DFT (PBEsol) predicts that a Rh3Nb2Mg(1 1 0) slab in P4/mmm, #123 (4.1 Å thin film) has a surface energy per unit area of 2.1 J m-2.